{"formula": "(101) face of α-cristobalite (SiO2) bearing 4.9 silicon–hydrogen bonds per square nanometer", "case": "reaction SiMe3(NMe2) → SiMe3* + NMe2* (opening one of the surface's Si-O bonds; SiMe3(NMe2) = (dimethylamino)trimethylsilane), lateral cell area: 1.63 nm²", "xc": "r2SCAN+rVV10", "product-state length of the newly formed Si–O bond [angstrom]": 1.68, "product-state length of the newly formed N–Si bond [angstrom]": 1.72}